β-VO(SO4) was studied in r2SCAN+DMFT at 600 K with no U on the anions, where its photon energy at which an insulator's absorption reaches 5 per μm by DMFT equals 4.0 eV, its solar absorptance of a 200 nm film by DMFT equals 9.7 %, its absorption coefficient at 633 nm by DMFT equals 1.0 per μm and its reflectance at 633 nm by DMFT equals 11 %.

wilhelmkleinite (ZnFe2(AsO4)2(OH)2) was studied in PBEsol+DMFT at 600 K with no U on the anions, where its photon energy at which an insulator's absorption reaches 5 per μm by DMFT equals 3.7 eV, its absorption coefficient at 633 nm by DMFT equals 0.0 per μm, its reflectance at 633 nm by DMFT equals 10 %, its gap of the paramagnet in DMFT's optics equals 2.6 eV and its solar absorptance of an insulator's 200 nm film by DMFT equals 2 %.

Within PBEsol+DMFT at 600 K with no U on the anions, alpha-quartz-type FePO4 (space group P3_121, no. 152) is found to have a photon energy at which an insulator's absorption reaches 5 per μm by DMFT of 5.0 eV, an absorption coefficient at 633 nm by DMFT of 0.0 per μm, a reflectance at 633 nm by DMFT of 6 %, a gap of the paramagnet in DMFT's optics of 4.4 eV and a solar absorptance of an insulator's 200 nm film by DMFT of 0.00 %.

Within r2SCAN+DMFT at 600 K with no U on the anions, Sr2MnO4 (space group I4/mmm, no. 139) is found to have a photon energy at which an insulator's absorption reaches 5 per μm by DMFT of 1.9 eV, a solar absorptance of an insulator's 200 nm film by DMFT of 43 %, an absorption coefficient at 633 nm by DMFT of 5.9 per μm and a reflectance at 633 nm by DMFT of 22 %.

In experiments on ZnFe2O4 (Fd-3m), the optical gap is 1.9 eV (spinel, indirect). spinel ZnFe2O4 was studied in PBEsol+DMFT at 600 K with no U on the anions, where its photon energy at which an insulator's absorption reaches 5 per μm by DMFT equals 3.4 eV, its absorption coefficient at 633 nm by DMFT equals 0.0 per μm, its reflectance at 633 nm by DMFT equals 12 %, its gap of the paramagnet in DMFT's optics equals 2.4 eV and its solar absorptance of an insulator's 200 nm film by DMFT equals 5 %.

Within PBEsol+DMFT at 600 K with no U on the anions, Tl2Mn2(SO4)3 langbeinite is found to have a photon energy at which an insulator's absorption reaches 5 per μm by DMFT of 4.9 eV, an absorption coefficient at 633 nm by DMFT of 0.0 per μm, a reflectance at 633 nm by DMFT of 9 %, a gap of the paramagnet in DMFT's optics of 4.3 eV and a solar absorptance of an insulator's 200 nm film by DMFT of 0.00 %.

CoCrO4 (space group Cmcm, no. 63) was studied in PBEsol+DMFT at 600 K with no U on the anions, where its photon energy at which an insulator's absorption reaches 5 per μm by DMFT equals 1.7 eV, its absorption coefficient at 633 nm by DMFT equals 11.4 per μm, its reflectance at 633 nm by DMFT equals 26 %, its gap of the paramagnet in DMFT's optics equals 1.6 eV and its solar absorptance of an insulator's 200 nm film by DMFT equals 51 %.

Within PBEsol+DMFT at 600 K with no U on the anions, langasite-type Sr3Fe3NbSi2O14 is found to have a photon energy at which an insulator's absorption reaches 5 per μm by DMFT of 3.3 eV, an absorption coefficient at 633 nm by DMFT of 0.0 per μm, a reflectance at 633 nm by DMFT of 11 %, a gap of the paramagnet in DMFT's optics of 3.0 eV and a solar absorptance of an insulator's 200 nm film by DMFT of 3 %.